DFT results

When a sheet of MoSeTe (+4.8% biaxial strain in its plane) is calculated with LDA, the lowest q = 0 optical phonon frequency ν_opt (minus sign if imaginary) is 132.5 cm-1. We ran PBEsol on orthorhombic SnSeO4 (space group No. 62) and found that its lowest q = 0 optical phonon frequency ν_opt (minus sign if imaginary) is 12.24 cm-1. When tetragonal V2MnNi (space group No. 123) is calculated with SevenNet-l3i5 (machine-learned potential), the cell volume per atom is 12.4 Å3/atom. When In4TeSeS2 (space group P3m1) is calculated with PBE+D3(BJ), the cell volume per atom is 29.1 Å3/atom. When cubic InCl (space group No. 221) is calculated with PBE, the computed min. direct gap is 1.258 eV. We ran PET-MAD-S 1.6 (machine-learned potential) on monoclinic ordered W0.5Mo0.5O3 (space group No. 4) and found that its bulk modulus B_0 is 69 GPa. We ran Stillinger-Weber (force field) on Zn2SeTe (space group P3m1) (+1.5% shear strain between [1-100] and [0001]) and found that its E_strained − E_unstrained is 0.510 meV atom⁻¹ and its shear stress is 0.419 GPa. When monoclinic SnMgO2 (space group No. 11) is calculated with PBE+D3(BJ) (remark: doubtful), the harmonic mean of the directional hole effective masses is 1.159 m_0.